Simulation summary

## InTl3Ba4Sb4 (space group Cm)
optPBE-vdW results
ΔHf: -0.72 eV per atom